formula	case	theory	remark	Eth (thermochemical, 0 K) [eV]
gas-phase dissociative ionization e⁻ + NbO(OH)(OiPr)2 → NbO(OiPr)2⁺ + OH + 2 e⁻	-	PBE0-D3(BJ)//ωB97X-D3(BJ)	not checked against measurements	11.82
gas-phase dissociative ionization e⁻ + Zr(OMe)3(OSiMe3) → Zr(OMe)3 + OSiMe3⁺ (rearranged) + 2 e⁻	-	B2GP-PLYP-D3(BJ)//ωB97X-D3(BJ)	not checked against measurements	11.72
gas-phase dissociative ionization e⁻ + RuH(hfac)(CO)2 → Ru(hfac)(CO)2⁺ + H + 2 e⁻	hfac: hexafluoroacetylacetonato	PBE0-D3(BJ)//ωB97X-D3(BJ)	not checked against measurements	11.18
the gas-phase dissociative ionization e⁻ + Zr(OMe)3(OSiMe3) → Zr(OMe)2(OSiMe3) + OCH3⁺ (rearranged) + 2 e⁻	-	PBE0-D3(BJ)//ωB97X-D3(BJ)	not checked against measurements	12.06
the gas-phase ion-pair formation e⁻ + Ni(vtms)(CO)3 → Ni(vtms)(CO)2⁻ + CO⁺ + e⁻	vtms: vinyltrimethylsilane	ωB97M-V//ωB97X-D3(BJ)	not checked against measurements; the double hybrid and the other functionals disagree	14.39
gas-phase dissociative electron attachment e⁻ + Zr(OMe)4(PH3) → Zr(OMe)3(PH3) + OCH3⁻	-	B2GP-PLYP-D3(BJ)//ωB97X-D3(BJ)	not checked against measurements	3.35
the gas-phase dissociative electron attachment e⁻ + Mg(OH)(hfac) → Mg(hfac)⁻ + OH	hfac: hexafluoroacetylacetonato	ωB97M-V//ωB97X-D3(BJ)	not checked against measurements; a ground state's spin is unsure	3.13
gas-phase dissociative electron attachment e⁻ + LaPhCl2 → LaPhCl + Cl⁻	-	B2GP-PLYP-D3(BJ)//ωB97X-D3(BJ)	not checked against measurements	1.82
gas-phase dissociative electron attachment e⁻ + MnCp(CO)(SMe2) → Mn(CO)(SMe2)⁻ (rearranged) + Cp	-	r2SCAN-D4//ωB97X-D3(BJ)	not checked against measurements	0.84
gas-phase dissociative ionization e⁻ + Hf(NMe2)3(OAc) → Hf(NMe2)2(OAc) + NMe2⁺ (rearranged) + 2 e⁻	-	B2GP-PLYP-D3(BJ)//ωB97X-D3(BJ)	not checked against measurements	10.00
gas-phase dissociative ionization e⁻ + Si(NMe2)(OMe) → Si(OMe) + NMe2⁺ (rearranged) + 2 e⁻	-	PBE0-D3(BJ)//ωB97X-D3(BJ)	not checked against measurements	9.70
gas-phase dissociative electron attachment e⁻ + Y(iPr-fmd)3 → Y(iPr-fmd)2 + iPr-fmd⁻	iPr-fmd: N,N'-diisopropylformamidinato	r2SCAN-D4//ωB97X-D3(BJ)	not checked against measurements	3.10